Ru<sub>4</sub>InPb<sub>3</sub>O<sub>14</sub> [C2, no. 5] by DFT-r2SCAN => calculated band gap E<sub>g</sub> 0.00 eV
SiNCl [Pca2<sub>1</sub>, no. 29] by r2SCAN+rVV10 => magnetic moment 0.00 μB/atom
Al<sub>5</sub>Cu<sub>5</sub>GeO<sub>12</sub> [Pm, no. 6] by r2SCAN+U+rVV10 => cell volume per atom 10.0 Å³ per atom
SnIr<sub>2</sub>Sc<sub>3</sub>Cs [I4/mmm, no. 139] by DFT-r2SCAN => E<sub>f</sub> -0.76 eV atom⁻¹
Al<sub>7</sub>Zn<sub>5</sub>Os<sub>4</sub>Dy<sub>3</sub> [P6<sub>3</sub>/mmc, no. 194] by DFT-r2SCAN => theoretical density 9.25 g/cm³, energy above the convex hull of competing phases 122 meV per atom, total density of states (TDOS) at E<sub>F</sub> 0.56 per eV per atom
Pd<sub>4</sub>AsSe<sub>7</sub> [P2<sub>1</sub>, no. 4] by DFT-r2SCAN => E<sub>f</sub> -0.31 eV atom⁻¹
Ir<sub>2</sub>Ta [Pnma, no. 62] by DFT (LDA) => magnetic moment 0.00 μB/atom
ordered Na<sub>0.5</sub>Li<sub>0.5</sub>MgSbO<sub>4</sub> [I-4, no. 82] by DFT-r2SCAN => theoretical density 4.56 g/cm³, E<sub>coh</sub> 4.53 eV atom⁻¹